First-principles data

| Compound | System | Functional | Remark | log10 of the fractional coverage of physisorbed or chemisorbed intact molecules in equilibrium with the gas at 250 °C, not counting reactions |
|---|---|---|---|---|
| amorphous SiO₂ surface with an OH density of 4.1 nm⁻² | AlCl3 adsorbed on a full inhibitor layer of (dimethylamino)trimethylsilane (bound by SiMe3(NMe2) + H* → SiC3H9* + C2H7N; 2.8 per nm²), A = 1.45 nm², P = 10 Pa | transition-state theory on optB88-vdW//r²SCAN+rVV10 | not checked against measurements; one patch of a glass that a learned potential made; the slab has a lower form; with estimated vibrations | -5.0 |